* Ce-substituted Pca2₁ Hf<sub>0.5</sub>Zr<sub>0.5</sub>O<sub>2</sub>, 6.25% of cation sites, on a (111) polar-phase template at -2% epitaxial strain, in its own energetically favored orientation, one Hf<sub>15</sub>Zr<sub>15</sub>Ce<sub>2</sub>O<sub>64</sub> quasirandom configuration: HSE06 on r2SCAN+rVV10 geometries (remark: not checked against measurements) calculated band gap (counting any defect levels) 4.09 eV
* anatase cell of 8 TiO<sub>2</sub> units with 4 Ga and 4 Ta occupying Ti positions, lowest-energy configuration in the search, zero-stress geometry, symmetry P2/c: DFT-LDA (remark: not checked against measurements) calculated band gap 3.47 eV
* wurtzite GaN with Y on 16.7% of the cation sites, (0001) film at +1% biaxial strain, one quasi-random Ga40Y8N48 cell, uniform polarization reversal through the layered hexagonal structure: HSE06 on r2SCAN+rVV10 geometries calculated band gap (at the transition state) 2.72 eV
* anatase cell of 16 TiO<sub>2</sub> units with 1 Y and 1 Ta occupying Ti positions, most stable of the configurations tested, unstressed, P1 space group: DD-PBE0 on r2SCAN+rVV10 geometries (remark: not checked against measurements) calculated band gap 3.61 eV
* perovskite SrTiO<sub>3</sub> with 1 Ti replaced by Zr in a supercell of 4 formula units, pseudomorphic (001) layer, equibiaxial strain -3%, crystal symmetry P4: DD-PBE0 on r2SCAN+rVV10 geometries (remark: not checked against measurements; for one orientation of the dopants) calculated band gap 3.83 eV
* O-deficient, Mg-doped monoclinic ZrO<sub>2</sub> (P21/c), 3.12% of cation sites holding Mg and 1.56% of O sites empty for charge neutrality, on a (001) polar-phase template at +1% epitaxial strain, in its own energetically favored orientation, one Zr<sub>31</sub>MgO<sub>63</sub> quasirandom configuration: r2SCAN meta-GGA (remark: not checked against measurements) calculated band gap (counting any defect levels) 4.05 eV
* anatase TiO2 with 1 Al for Ti and 1 Cl for O in 16 formula units, lowest arrangement found, stress-free, space group P1: r2SCAN+rVV10 (remark: not checked against measurements) calculated band gap 2.50 eV
* In-substituted rutile TiO<sub>2</sub> with interstitial lithium (8-f.u. supercell, 1 In_Ti, 1 Li_i), most stable of the configurations tested, unstressed, P1 space group: DD-PBE0 on r2SCAN+rVV10 geometries (remark: not checked against measurements) calculated band gap 3.59 eV
* 8-formula-unit anatase TiO<sub>2</sub> cell containing 1 substitutional Ca_Ti and 2 interstitial H_i, most stable of the configurations tested, unstressed, P1 space group: DD-PBE0 on r2SCAN+rVV10 geometries (remark: not checked against measurements) calculated band gap 3.86 eV
* Hf<sub>0.5</sub>Zr<sub>0.5</sub>O<sub>2</sub>:Sb (Pca2₁, 6.25% cation-site substitution, 1.56% of O sites vacant for charge balance), unstressed, disorder represented by a single Hf<sub>15</sub>Zr<sub>15</sub>Sb<sub>2</sub>O<sub>63</sub> quasirandom cell: HSE06 on r2SCAN+rVV10 geometries (remark: not checked against measurements) calculated band gap (counting any defect levels) 3.30 eV
* t-ZrO<sub>2</sub>:Al (P42/nmc) with 6.25% Al on the cation sublattice and 1.56% charge-compensating V_O on the O sublattice, on a (111) polar-phase template at -2% epitaxial strain, in its own energetically favored orientation, one Zr<sub>30</sub>Al<sub>2</sub>O<sub>63</sub> quasirandom configuration: DFT-LDA (remark: not checked against measurements) calculated band gap (counting any defect levels) 3.91 eV
* Hf<sub>0.5</sub>Zr<sub>0.5</sub>O<sub>2</sub>:Be (Pca2₁, 3.12% cation-site substitution, 1.56% of O sites vacant for charge balance), unstressed, disorder represented by a single Zr<sub>16</sub>Hf<sub>15</sub>BeO<sub>63</sub> quasirandom cell: HSE06 hybrid DFT (remark: not checked against measurements) calculated band gap (counting any defect levels) 5.49 eV
* charge-compensated Sc-doped Hf<sub>0.5</sub>Zr<sub>0.5</sub>O<sub>2</sub>, space group Pbcn (No. 60), 6.25% cation-site doping, 1.56% of O sites vacant, on a (001) polar-phase template at -2% epitaxial strain, in its own energetically favored orientation, one Hf<sub>15</sub>Zr<sub>15</sub>Sc<sub>2</sub>O<sub>63</sub> quasirandom configuration: HSE06 on r2SCAN+rVV10 geometries (remark: not checked against measurements) calculated band gap (counting any defect levels) 5.35 eV
* tetragonal (P42/nmc) ZrO2 with Y on 6.25% of the cation sites and Ta on 6.25% of the cation sites, stress-free, one quasi-random Zr28Y2Ta2O64 cell: r2SCAN meta-GGA (remark: not checked against measurements) calculated band gap (counting any defect levels) 4.40 eV
* Si-substituted ZrO<sub>2</sub> with the tetragonal P42/nmc structure and an Si cation fraction of 6.25%, on a (111) polar-phase template at -2% epitaxial strain, in its own energetically favored orientation, one Zr<sub>30</sub>Si<sub>2</sub>O<sub>64</sub> quasirandom configuration: HSE06 on r2SCAN+rVV10 geometries (remark: not checked against measurements) calculated band gap (counting any defect levels) 5.71 eV
* rutile cell of 24 TiO<sub>2</sub> formula units with 2 Ti replaced with Y and 1 O atom removed, most stable of the configurations tested, unstressed, P1 space group: DFT-LDA (remark: not checked against measurements; the rutile cell can't hold a distortion that may lower it) calculated band gap 2.11 eV
* (La, F)-codoped TiO<sub>2</sub> in the α-PbO<sub>2</sub> structure (1 La_Ti + 1 F_O in 16 f.u.), most stable of the configurations tested, unstressed, P1 space group: HSE06 on r2SCAN+rVV10 geometries (remark: not checked against measurements; the α-PbO2-type cell is partly reconstructed; the α-PbO2-type cell's phonons weren't tested) calculated band gap 4.18 eV
* brookite TiO2 with 1 Al for Ti and 1 F for O in 16 formula units, most stable of the configurations tested, unstressed, P1 space group: HSE06 on r2SCAN+rVV10 geometries (remark: not checked against measurements; the brookite cell's phonons weren't tested) calculated band gap 3.98 eV
* AlN (wurtzite), Lu content 25% of cation sites, unstressed, disorder represented by a single Al<sub>36</sub>Lu<sub>12</sub>N<sub>48</sub> quasirandom cell: HSE06 hybrid DFT (remark: this method missed its lab check) calculated band gap (counting any defect levels) 4.46 eV
* zinc blende AlN doped with 29.2% Sc on the cation sites, unstressed, disorder represented by a single Al<sub>34</sub>Sc<sub>14</sub>N<sub>48</sub> quasirandom cell: HSE06 on r2SCAN+rVV10 geometries (remark: this method missed its lab check) calculated band gap (counting any defect levels) 4.11 eV
* (001)-oriented rock-salt MgO/BeO superlattice, alternating 3 and 1 cation planes, zero stress, space group P21: DD-PBE0 on r2SCAN+rVV10 geometries (remark: not checked against measurements; functionals give different space groups) calculated band gap 7.75 eV
* O-deficient, Gd-doped monoclinic ZrO<sub>2</sub> (P21/c), 6.25% of cation sites holding Gd and 1.56% of O sites empty for charge neutrality, on a (001) polar-phase template at +3% epitaxial strain, in its own energetically favored orientation, one Zr<sub>30</sub>Gd<sub>2</sub>O<sub>63</sub> quasirandom configuration: HSE06 on r2SCAN+rVV10 geometries (remark: not checked against measurements; 4f levels left out) calculated band gap (counting any defect levels) 5.20 eV
* 6.25 cat.% Si-doped tetragonal HfO<sub>2</sub> (P42/nmc) with 3.12% uncompensated O vacancies per O site, unstressed, disorder represented by a single Hf<sub>30</sub>Si<sub>2</sub>O<sub>62</sub> quasirandom cell: HSE06 on r2SCAN+rVV10 geometries (remark: not checked against measurements) calculated band gap (counting any defect levels) 1.92 eV
* wurtzite Al0.75Sc0.25N with Zn on 12.5% of the cation sites and compensating vacancies on 4.17% of the N sites, stress-free, one quasi-random Al30Sc12Zn6N46 cell, uniform polarization reversal through the layered hexagonal structure: HSE06 on r2SCAN+rVV10 geometries calculated band gap (at the transition state) 1.18 eV